DFT results

monoclinic Zr$_{4}$Fe$_{2}$Pt$_{2}$Sb$_{3}$As [C2]
functional: HSE06
mean distance from Sb to its 10 nearest neighbours: 2.917 Å
mean distance from As to its 10 nearest neighbours: 2.881 Å